Calculated properties

formula  system  method  remark  peak total electron-impact ionization cross section [Å²]  electron energy at the peak of the ionization cross section [eV]
gaseous RuCl3(NH2)  name: amidotrichlororuthenium  binary-encounter-Bethe (BEB) theory on G0W0 levels//ωB97X-D3(BJ)  not checked against measurements  19.0  71